## otherwise H-passivated Ge(110) surface, reaction P(SiH3)3(g) → P(SiH3)2* + SiH3* (dissociative adsorption) at two bonded surface atoms (bare Ge and bare Ge), cell cross-section 1.36 nm² parallel to the surface
transition-state theory on HSE06-D3(BJ)//r2SCAN+rVV10 results
remark: r2SCAN+rVV10 missed its lab check on barriers
log10 of the rate constant of crossing the barrier in s⁻¹ (from the adsorbed state, 300 °C): 9.4
log10 of the rate constant of crossing the barrier in s⁻¹ (from the adsorbed state, 400 °C): 9.8
log10 of the rate constant of crossing the barrier in s⁻¹ (from the adsorbed state, 500 °C): 10.2

## Co substituting for Zn at the 180° domain wall on (21-30) in wurtzite ZnO, IDB* wall with one kink per 2.5 unit cells, moving by kink propagation, q = 0, wall area per defect 89 Å²
HSE06 on r2SCAN+rVV10 geometries results
remark: not checked against measurements
barrier for the wall to step through the defect (easier direction): 0.577 eV
barrier for the wall to step through the defect (harder direction): 0.578 eV
highest overall climb for the wall to pass the defect (easier direction): 0.581 eV
highest overall climb for the wall to pass the defect (harder direction): 0.581 eV
barrier for the same area of wall without the defect: 0.486 eV

## gaseous Hhfac, Hhfac: hexafluoroacetylacetone (enol), hfac: hexafluoroacetylacetonate
PBE0-D3(BJ) results
dipole moment: 0.74 D
HOMO energy: -8.54 eV
calculated HOMO-LUMO gap: 5.53 eV
zero-point energy: 204.9 kJ/mol
standard entropy at 298 K: 447 J/(mol K)

## OH-functionalized amorphous SiO2 at 4.1 OH/nm², etch step (*O)2Si(OH)2 + HCOOH(g) → (*O)Si(OCHO)(OH)2 + *OH (HCOOH breaking the Si-O back bond; once the site has reacted with 1 H2O), initial d(Si-O) = 1.61, 1.63, 1.63, 1.63 Å at the reacting Si, 1.63 Å bond broken, cell area 1.45 nm²
r2SCAN+rVV10 results
remark: one patch of a glass that a learned potential made; one site of one small amorphous model; the surface is metastable, as it has a lower form
length of the new Si-O bond in the product: 1.67 Å
length of the new O-H bond in the product: 0.98 Å

## the reaction CH3NCHC(CH2)OH* → CH3NCHC(CH2)O* + H* on Ni-terminated δ-Ni2Si(100) (axes b < a < c)
optB88-vdW//rev-vdW-DF2 results
remark: the same calculation in rev-vdW-DF2 missed its lab check
activation barrier from the adsorbed reactant: 0.85 eV
energy of the transition state relative to the gas-phase reactant: -1.18 eV

## a 2-atom Rh cluster on bare β-Si3N4(0001), lowest form found, unreacted with the surface
r2SCAN+rVV10 results
remark: this method missed its lab check; the surface is metastable, as it has a lower form
binding energy per atom against isolated adatoms (positive if bound): 0.13 eV
energy to detach one atom as an isolated adatom: 0.26 eV
energy per atom relative to the bulk metal: 0.61 eV
binding energy per atom against free atoms (positive if bound): 5.17 eV

## Ba3Ge5 (Cmcm, #63), relaxed using the r2SCAN functional, b the shortest axis and c the longest
DFT (r2SCAN) results
product ρλ of resistivity and mean free path (constant mean free path, along a): 39.3 ×10⁻¹⁶ Ω m²
product ρλ of resistivity and mean free path (constant mean free path, along b): 38.9 ×10⁻¹⁶ Ω m²
product ρλ of resistivity and mean free path (constant mean free path, along c): 32.5 ×10⁻¹⁶ Ω m²
product ρλ of resistivity and mean free path (constant mean free path, from the conductivity's mean over directions): 36.6 ×10⁻¹⁶ Ω m²

## OH-covered Cu2O(100) (5.6 bridging OH per nm²), a model for native Cu oxide, reaction Hf(NMe2)4 → Hf(NMe2)3* + NMe2* (Hf(NMe2)4 = tetrakis(dimethylamido)hafnium) at a full inhibitor layer of aniline (bound by aniline + OH* → C6H6N* + H2O; 4.2 per nm²), less one molecule per cell,, 10 Pa gas pressure, 1.43 nm² cell
transition-state theory on optB88-vdW//r2SCAN+rVV10 results
remark: not checked against measurements; a product has no bond to the surface, and might desorb; a surface atom is drawn up, over an unknown barrier; from a constrained structure, not a true saddle; the product can fall back, so it assumes a further step that takes 1 s; the top may be a constrained point on the way into the layer; with estimated vibrations
log10 of the net rate per site in s⁻¹, ignoring competing reactions (150 °C): -21.0
log10 of the net rate per site in s⁻¹, ignoring competing reactions (250 °C): -18.2
log10 of the net rate per site in s⁻¹, ignoring competing reactions (350 °C): -16.4

## clean copper (100) surface, ordered monolayer of the phosphonic acid C12H27O3P (R-PO(OH)2 → RPO3* + H2, R = dodecyl), coverage 4.51 molecules nm⁻², 2 per surface cell
optB88-vdW on rev-vdW-DF2 geometries results
remark: not checked against measurements
reaction energy per molecule (from the uncoated surface and the gas, negative if favourable): -2.45 eV

## the gas-phase dissociation As(OEt) → As + OEt
CCSD(T)//ωB97X-D3(BJ) results
remark: not checked against measurements; a structure keeps a stray imaginary mode
bond dissociation energy at 0 K: 2.65 eV

## ceria (Fm-3m, #225), CaF2-type, under pure shear stress on (111) along [11-2]
DFT-PBEsol results
remark: not checked against measurements; in r2SCAN an instability sets in before the peak
engineering shear strain at the peak stress: 28 %

## amorphous In-Ga-Zn oxide (In:Ga:Zn = 1:1:4), Zn atom (bonded to 4 O; 3.37 Å from the defect) at an O vacancy (charge +2; the missing O was bonded to 1 Ga and 3 Zn; nearest metals Zn at 2.2 Å, Zn at 2.4 Å, Ga at 2.4 Å, Zn at 2.6 Å and Ga at 3.1 Å)
LAK on r2SCAN geometries results
remark: such values missed their lab check; a learned potential made the glass
quadrupole coupling C_Q of ⁶⁷Zn: 31.7 MHz

## gas-phase ion-pair dissociation e⁻ + Si(SiH3)F3 → Si(SiH3)F2⁺ + F⁻ + e⁻
CCSD(T)//ωB97X-D3(BJ) results
remark: not checked against measurements
thermochemical threshold energy at 0 K: 11.00 eV

## gas-phase dissociation PCl2(OEt) → PCl2 + OEt
B2GP-PLYP-D3(BJ)//ωB97X-D3(BJ) results
remark: not checked against measurements; a structure keeps a stray imaginary mode
bond dissociation energy at 0 K: 3.74 eV

## amorphous In-Ga-O with In:Ga = 1:5, In atom (bonded to 6 O; 2.48 Å from the defect) at interstitial H (charge +1; as a hydroxyl; nearest metals Ga at 2.4 Å, Ga at 2.5 Å, In at 2.5 Å, Ga at 2.8 Å and Ga at 2.9 Å)
DFT (r2SCAN) results
remark: not checked against measurements; a learned potential made the glass; without the cell's charged background, about 0.2 eV higher per unit of positive charge; with the core hole its sign may differ
initial-state In 1s binding-energy shift (relative to its element's mean in the defect-free film): -0.25 eV
initial-state In 1s binding-energy shift (relative to the same atom without the defect): 0.33 eV

## amorphous mixed oxide of indium, gallium and zinc in the atomic proportions 1:1:2, O atom (bonded to 1 In and 3 Zn at 1.97 to 2.25 Å), pristine, quenched model 3
DFT (r2SCAN) results
remark: such values missed their lab check; a learned potential made the glass
quadrupole coupling C_Q of ¹⁷O: -4.63 MHz
field-gradient asymmetry η: 0.72